Calculated properties

crystal & symmetry & system & theory & remark & result \\
\hline
the aqueous cleavage of the Si-O bond of Si(NH2)(OH)2-OSiH3 (a cluster model of silicon oxynitride) by water (helped by H3PO4) & - & 3 further explicit waters, etchant at 1 mol/L, associative path & r²SCAN-D4/SMD//B3LYP-D4 & this method missed its lab check & Gibbs energy ΔG of the post-reactive complex relative to the reactants at infinite separation (25 °C) 8.4 kJ/mol \\
monoclinic (P21/c) Hf0.5Zr0.5O2 with Be on 3.12% of the cation sites and compensating vacancies on 1.56% of the O sites & - & stress-free, one quasi-random Zr16Hf15BeO63 cell & HSE06 & not checked against measurements & short lattice constant of the pseudocubic cell 5.129 Å; middle pseudocubic lattice parameter 5.181 Å; largest of the three pseudocubic cell lengths 5.313 Å \\
single Cu adatom on Zn_1ML/Cu(100) (pseudomorphic) & - & - & r²SCAN+rVV10 & not checked against measurements; the added element's arrangement is assumed & lowest-barrier direction's hop activation energy 0.130 eV; E$_a$ for exchange with a surface atom 0.191 eV \\
gaseous EtPO3H2⁺ & - & doublet, cation of: ethylphosphonic acid & ωB97X-D3(BJ) & - & ZPE 2.712 eV \\
O vacancy with added F near the amorphous Al$_2$O$_3$/amorphous InGaZnO$_4$ interface & - & 0.6 Å into the a-Al$_2$O$_3$ from interface 1 & HSE06 & one site in one model & M$_{tot}$ (spin) for charge state +1 0.00 μB; minimum bond length at the F atom (F–Al bond), charge state +1 1.89 Å; IAO atomic charge of F for the defect in charge state +1 -0.50 e \\
rutile cell of 8 TiO$_2$ formula units with substitution of 2 V for Ti and 2 N for O & - & lowest-energy arrangement identified, zero stress, space group P1, ideal rutile cell setting with a ≤ b & r²SCAN+rVV10 & not checked against measurements; the cell is polar, so this may be a frozen ferroelectric's response; undoped rutile TiO2 comes out much too soft; includes local shifts around the defects & ionic polarisation using formal charges 36.0 μC/cm² \\
NiCl⁻ formation through loss of neutral NH$_2$ in DEA to gaseous NiCl(NH$_2$) & - & - & CCSD(T)//ωB97X-D3(BJ) & not checked against measurements; a ground state's spin is unsure & 0 K thermochemical limit for the reaction 1.89 eV \\
fluorinated bixbyite In2O3(111), with 3.4 bridging F per nm², after adsorbing 3.4 HF per nm² & - & removal of one surface atom as InF3(g), 1.78 nm² cell & HSE06//r²SCAN+rVV10 & not checked against measurements; a rebuilt layer, which a real surface needn't reach; an upper bound & lowest removal energy found among the sites, with any ligands supplied by the surface 3.67 eV \\
silicon carbide & P6$_3$mc, #186 & 4H polytype, (10$\bar{1}$0) biaxial tension, equal in-plane strains, zero stress normal to the plane & HSE06 on r²SCAN geometries & not checked against measurements; in r2SCAN an instability sets in before the peak & ideal biaxial strength estimated at the r2SCAN peak strain 49.3 GPa \\
BC on Si-terminated Mo$_3$Si(110) & - & - & rev-vdW-DF2 & this method missed its lab check & E$_{form}$ (ref. BH$_3$(g), CH$_4$(g), H$_2$(g)) 0.70 eV \\
m-HfO$_2$ (111) slab in vacuum (P21/c, 5 cation layers) & - & 5 H$_2$O adsorbed on each surface per 49 Å² cell & r²SCAN+rVV10 & not checked against measurements & surface relaxation of the metal-layer spacing d_1,2 compared with the bulk crystal (first layer outermost, mean of both surfaces) 0.1 %; surface relaxation of the metal-layer spacing d_2,3 compared with the bulk crystal (first layer outermost, mean of both surfaces) 0.1 % \\
LuSi & Cmcm & interstitial Lu, in an open site, not as a dumbbell, lowest such form found & PBEsol + dilute-defect thermodynamics with r²SCAN vibrations & not checked against measurements & log10 c$_{eq}$ (per lattice site) at 400 °C, stoichiometric composition -46.1; log10 of the equilibrium defect concentration per lattice site at 400 °C with 0.2 at.% excess Lu -32.3; log10 of the equilibrium defect concentration per lattice site at 400 °C with 0.2 at.% excess Si -53.4 \\
the reaction Zn(C2H5)* + IrCl3* → Zn(C2H5)Cl* + IrCl2* on Ir(111) & - & - & harmonic transition-state theory on rev-vdW-DF2 & this method missed its lab check on barriers; a bond is so stretched that an adsorbate may be little more than its pieces & log10 of the reverse rate coefficient in s⁻¹ per surface site at 300 °C, for unit coverages of the reacting species 5.0 \\
O$_2$ adsorbed on the clean RuAl(110) surface & - & molecular adsorbate, areal density 1.00 nm⁻² & r²SCAN+rVV10 & at best metastable, as a reacted form is lower in r2SCAN+rVV10 & surface deformation energy 0.26 eV; E$_{def}$(adsorbate) 0.83 eV; interaction energy of the deformed adsorbate and surface -3.22 eV; nonlocal dispersion contribution to the adsorption energy -0.15 eV; ΔE$_{ZPE}$ on adsorption 0.05 eV; highest normal-mode wavenumber of the adsorbate in the harmonic approximation 761 cm^-1 \\
Ti-substituted Pca2₁ ZrO$_2$, 6.25% of cation sites & - & lattice-matched to the polar phase's (001) plane under -1% biaxial strain, own minimum-energy orientation, cation disorder from a single Zr$_{30}$Ti$_2$O$_{64}$ SQS & LDA & not checked against measurements & calculated band-gap energy (counting any defect levels) 3.1 eV \\
α-cristobalite SiO$_2$(101) with 4.9 Q³ silanols/nm² & - & C atom (in C3H7ClSi; bonded to 2 H and 2 C) of the adsorbed product of the step O-Si(nPr)Cl2* + H → O-Si(nPr)Cl* + HCl (earlier: Si(nPr)Cl3 binds at O-H and loses Cl as HCl), 0.61 nm⁻² coverage & HSE06 ΔSCF on r²SCAN+rVV10 geometries & not checked against measurements; the product may have lower forms & core-level C 1s binding-energy shift (relative to C bonded to 2 H and 2 C in gaseous Si(nPr)Cl3) -0.65 eV \\